DFT results

[transition-state theory on rev-vdW-DF2//r2SCAN+rVV10] amorphous Si3N4 with 4.3×10¹⁴ cm⁻² NH2 and 4.3×10¹⁴ cm⁻² NH, reaction N-H* + MoCl5 → N-MoCl4* + HCl at a full inhibitor layer of CF3C2H4SH (bound by CF3C2H4SH + NH2* → C3H4SF3* + NH3; 3.4 per nm²), 1.16 nm² periodic slab, gas held at 10 Pa (remark: not checked against measurements; from a constrained structure, not a true saddle; its edge-sharing tetrahedra may be unusually reactive; one patch of a glass that a learned potential made; the separated products may be too high; the slab has a lower form; with estimated vibrations): log10 of the net rate per site in s⁻¹, ignoring competing reactions (250 °C) = -10.1, log10 of the net rate per site in s⁻¹, ignoring competing reactions (400 °C) = -8.3, log10 of the net rate per site in s⁻¹, ignoring competing reactions (550 °C) = -7.1